Computed values

r2SCAN+D3(BJ)-ATM gives the rubidium lithium iodide Rb3Li2I5 (Immm, orthorhombic) an average volume per atom of 37.8 Å³ per atom.
r2SCAN meta-GGA gives the vanadium boride V3B4 (Immm, orthorhombic) (uniaxial strain ε = +1% along [100]) a DOS within ~0.2 eV of EF of 0.383 states/eV per atom, a strain energy Es of 1.603 meV/atom and an axial stress under uniaxial loading (tensile positive) of 6.088 GPa.